Computed values

## c-Si, substitutional platinum paired with interstitial oxygen, charge +1, spin 1/2, about Cs symmetry, nucleus: Pt with 4 Si at 2.33 to 2.37 Å, part of the defect and with the most spin
DD-PBE0 on HSE06 geometries results
remark: transition-metal guests' couplings missed their lab check; probably depends on the cell's size; much of the isotropic part may be the PAW potential's error; the orbital term is left out, and may be large
isotropic ¹⁹⁵Pt hyperfine coupling a: -231 MHz